Calculated properties

HSE06 hybrid DFT gives Pt2GeSn (Amm2) (remark: doubtful: it includes the strain energy of another functional's geometry) a total-energy difference E − E(ordered Pmmn) of 34.74 meV per atom.
PBEsol+D3(BJ) predicts that O4SeTe (No. 2) (remark: doubtful: it includes the strain energy of another functional's geometry) has a total-energy difference E − E(ordered Pmmn) of -21.73 meV per atom.
r2SCAN meta-GGA gives ordered Rb0.5K0.5C (No. 9) a total-energy difference E − E(ordered Pmmn) of 25.88 meV per atom.
SevenNet-l3i5 (machine-learned potential) gives NiSi (No. 47) (remark: doubtful) a total-energy difference E − E(ordered Pmmn) of 147.3 meV per atom.
PET-OMAD-S (machine-learned potential) predicts that MoNbSe4 (No. 38) (remark: doubtful: it includes the strain energy of another functional's geometry) has a total-energy difference E − E(ordered Pmmn) of 19.30 meV per atom.
HISS predicts that MoNbS4 (No. 51) (remark: doubtful: it includes the strain energy of another functional's geometry) has a total-energy difference E − E(ordered Pmmn) of 0.868 meV per atom.